Computed values

DFT-r2SCAN gives Pd2C (#38) a volume of 12.6 Å³/atom.
DFT-r2SCAN predicts that Sr2CoRh3 (#166) has a volume of 18.8 Å³/atom.